First-principles data

Formula; Symmetry; Case; Method; Remark; Result
Nb; Im-3m; H migration by the interstitial mechanism, no tunneling; r²SCAN+rVV10 + harmonic transition-state theory on rescaled r²SCAN geometries and vibrations; "the same calculation in r2SCAN missed its lab check on activation energies; rough, as the barrier is comparable to kT"; "log10 of the diffusivity in m²/s (100 °C) -8.6; log10 of the diffusivity in m²/s (400 °C) -7.7; log10 of the diffusivity in m²/s (800 °C) -7.3; activation energy of diffusion (Arrhenius slope at 400 °C) 0.15 eV; log10 of the diffusion prefactor D0 in m²/s (400 °C) -6.7"
polar orthorhombic (Pca21) ZrO2 with Lu on 6.25% of the cation sites and Ta on 6.25% of the cation sites; -; stress-free, one quasi-random Zr28Lu2Ta2O64 cell, single domain, axis 1 the long one and 3 along the polarization as counted from fluorite; LDA; not checked against measurements; "piezoelectric constant d33 -3.4 pm/V; piezoelectric constant d31 -1.0 pm/V; piezoelectric constant d32 -2.6 pm/V; piezoelectric constant d15 -1.9 pm/V; piezoelectric constant d24 9.2 pm/V; piezoelectric constant d33,f of a clamped film (along c) -4.67 pm/V"